First-principles data

compound & space group & case & theory & remark & surface energy [J/m2] \\
\hline
Sc$_2$Fe$_2$CSn$_2$(010) surface & C2/m, No. 12 & film 6.7 angstroms in thickness & HSE06 & doubtful: it includes the strain energy of another functional's geometry & 1.57 \\
Sc$_4$Co$_2$Au(0001) surface & R-3m, No. 166 & film 14.2 angstroms in thickness & WC & doubtful: it includes the strain energy of another functional's geometry & 1.27 \\
AlSb(001) surface & P4$_2$/mnm, No. 136 & film 10.9 angstroms in thickness & MACE-MPA-0 (machine-learned potential) & - & 0.45 \\
NbFeNi$_2$(100) surface & I4/mmm, No. 139 & film 9.0 angstroms in thickness & PET-OMat-S (machine-learned potential) & - & 2.31 \\
Mg$_3$La$_4$Y(110) surface & P4/mmm, No. 123 & film 5.4 angstroms in thickness & r2SCAN & - & 0.80 \\
monoclinic AlNbO$_4$(001) surface & - & film 6.2 angstroms in thickness & r2SCAN & - & 0.86 \\
Au$_2$In(101) surface & I4/mcm, No. 140 & film 13.6 angstroms in thickness & HSE06 & doubtful: it includes the strain energy of another functional's geometry & 0.73 \\
YZr$_4$N$_4$(001) surface & I4/m, No. 87 & film 9.1 angstroms in thickness & r2SCAN+D3(BJ)-ATM & - & 1.76 \\
BaRu$_2$Ge$_2$(010) surface & Fddd, No. 70 & film 10.5 angstroms in thickness & PET-OMat-S (machine-learned potential) & - & 1.27 \\
Cu3ZnAl2 & Imma & (001) surface, 6.3 Å film & PBEsol & - & 1.18 \\
Ga$_2$V$_2$O$_7$(110) surface & C2/m, No. 12 & film 9.7 angstroms in thickness & HSE06 & doubtful: it includes the strain energy of another functional's geometry & 0.44 \\
RbSnCl$_3$(010) surface & Amm2, No. 38 & film 15.2 angstroms in thickness & MS0 & doubtful: it includes the strain energy of another functional's geometry & -0.03 \\